{"compound": "MgSnZn2O4", "space_group": "Cm", "system": "Zn_Sn (q = 0) center, 32-atom cell", "method": "DFT-HSE06", "calculated largest spacing between adjacent energy levels near the Fermi level [eV]": 2.287, "calculated occupied-unoccupied gap [eV]": 2.287}
{"compound": "Y2PdAs2", "space_group": "P63mc", "system": "(10-10) slab, 7.4 Å film", "method": "DFT-r2SCAN", "remark": "doubtful", "DOS within ~0.2 eV of EF [states/eV per atom]": 0.366}
{"compound": "Sr2In2Al", "space_group": "C2/m", "system": "(100) slab, 10.4 Å film", "method": "r2SCAN+rVV10", "work function [eV]": 3.14}
{"compound": "Ge2Si3", "space_group": "Cm", "system": "V_Ge (q = 0) center (site 3 of 4), 30-atom cell, Ge-rich", "method": "DFT (LDA)", "remark": "doubtful: it includes the strain energy of another functional's geometry", "E_f [eV]": 3.70}